Simulation summary

When the (110) surface of SrLa4Se5 (I4/mmm) (9.1 Å film) is calculated with DFT (r2SCAN), the work function is 2.2 eV. We ran MS-PBEl on a (0001) slab of hcp barium metal (P6_3/mmc) (14.2 Å film) and found that its work function is 2.2 eV. Measurements on Ba (bcc, Im-3m) find a work function of 2.5 eV (photoelectric). When a (0001) slab of RhIr2Sc4 (R-3m) (14.6 Å film) is calculated with DFT (r2SCAN), the work function is 2.8 eV. When a (1 1 0) slab of SnV2 (I4/mmm) (4.6 Å film) is calculated with hybrid DFT (HSE06), the work function is 4.9 eV. We ran DFT (LDA) on a (001) surface slab of AlPd2 (about 15 Å thick, with Pt for the outermost Pd) and found that its work function is 5.6 eV. When a (0 1 0) slab of AlZr2Si2 (C2/c) (7.8 Å film) is calculated with rMS-RPBEl (remark: doubtful: the k-mesh, or the interpolation on it, may be too coarse), the work function is 3.6 eV. When a (1 1 0) slab of NiFe8 (I4/mmm) (11.9 Å film) is calculated with DFT (PBEsol), the work function is 4.9 eV. We ran hybrid DFT (HSE06) on a (0 1 0) slab of Ir2CaB2 (Fddd) (9.2 Å film) and found that its work function is 4.5 eV. When a (0 1 0) slab of Nb2C (niobium subcarbide) (Pnma) (4.6 Å film) is calculated with r²SCAN+SOC, the work function is 3.5 eV. We ran DFT (r2SCAN) on a (1 0 0) slab of Ru2WNbTa2 (Cmmm) (6.7 Å film) and found that its work function is 4.7 eV. When a (1 0 0) slab of Ti2Zr2Hf3N7 (C2/m) (9.8 Å film) is calculated with rev-vdW-DF2, the work function is 3.1 eV. When an isolated sheet of Sn3TaS8 (C2/m) (1 layer) is calculated with rVV10, the work function is 5.7 eV. We ran vdW-DF3-opt1 on a (1 0 0) slab of CaBaSb (P4/nmm) (12.3 Å film) and found that its work function is 2.9 eV. When a (11-20) slab of SrSiV2O8 (P-3) (7.9 Å film) is calculated with DFT (PBEsol), the work function is 5.6 eV. We ran DFT (PBEsol) on a (1 0 0) slab of RhSr2BaO5 (Immm) (7.6 Å film) and found that its work function is 2.9 eV. We ran r²SCAN+SOC on a (0 0 1) slab of AlAu2 (Pnma) (17.7 Å film) and found that its work function is 5.0 eV.